{"formula": "NbReS2Te2", "sg": "Pmn21", "case": "+1.2% biaxial strain in the (001) plane", "xc": "LDA", "volume [Å³ per atom]": 21}
{"formula": "KLaHf2O6", "sg": "#38", "xc": "PBE", "volume [Å³ per atom]": 14}
{"formula": "ordered Al0.5Ga1.5O3", "sg": "#148", "xc": "r2SCAN", "volume [Å³ per atom]": 9}
{"formula": "Ba4HfZrPb2O12", "sg": "#123", "xc": "SevenNet-0 (machine-learned potential)", "volume [Å³ per atom]": 16}
{"formula": "Ga3PAsSb", "sg": "Imm2", "xc": "r²SCAN+D3(BJ)", "volume [Å³ per atom]": 23}
{"formula": "Ga3BP3Sb", "sg": "#25", "xc": "LDA", "volume [Å³ per atom]": 19}
{"formula": "Ag2Bi", "sg": "#191", "xc": "MACE-MPA-0 (machine-learned potential)", "volume [Å³ per atom]": 23}
{"formula": "L12 Fe3Ni", "sg": "Pm-3m", "case": "-1% uniaxial strain along [001]", "xc": "MACE-MPA-0 (machine-learned potential)", "volume [Å³ per atom]": 12}
{"formula": "Si5Ge3Sn2", "sg": "R3m", "case": "+2.4% uniaxial strain along [0001]", "xc": "PBEsol", "volume [Å³ per atom]": 24}
{"formula": "CdZnSeTe", "sg": "#156", "case": "-3% uniaxial strain along [1-100]", "xc": "PBE", "volume [Å³ per atom]": 29}
{"formula": "Co4FePt3", "sg": "I4/mmm", "case": "+2% biaxial strain in the (001) plane", "xc": "PBEsol", "volume [Å³ per atom]": 13}
{"formula": "CuNi2O3", "sg": "#139", "xc": "SevenNet-0 (machine-learned potential)", "volume [Å³ per atom]": 9}